With HSE06+D3, we obtain for monoclinic In2Ga4Te5Se in Cm a shortest distance from Se to its first shell of neighbours of 2.447 Å and a longest distance from Se to its first shell of neighbours of 2.660 Å. Calculations on monoclinic Zr4PSe5 in C2/m with r²SCAN yield a shortest distance from Se to its first shell of neighbours of 2.671 Å and a longest distance from Se to its first shell of neighbours of 2.775 Å. With HSE, we obtain for monoclinic Pb4Sn2S3Se3 in Cm a shortest distance from Se to its first shell of neighbours of 2.794 Å and a longest distance from Se to its first shell of neighbours of 3.223 Å. Calculations on Ge3Se4 in C2/m with r²SCAN yield a shortest distance from Se to its first shell of neighbours of 2.590 Å and a longest distance from Se to its first shell of neighbours of 2.839 Å. With r²SCAN, we obtain for AuAsSe in P21/m (at 3 GPa) (remark: doubtful) a shortest distance from Se to its first shell of neighbours of 2.646 Å and a longest distance from Se to its first shell of neighbours of 2.998 Å. With HSE06+D3, we obtain for monoclinic Se2S in P21 a shortest distance from Se to its first shell of neighbours of 2.200 Å. Calculations on monoclinic Se in C2/c with r²SCAN+D3(BJ) yield a shortest distance from Se to its first shell of neighbours of 2.337 Å and a longest distance from Se to its first shell of neighbours of 2.367 Å. With r²SCAN+D3(BJ), we obtain for TaMo2Se6 in Cm a shortest distance from Se to its first shell of neighbours of 2.515 Å and a longest distance from Se to its first shell of neighbours of 2.582 Å.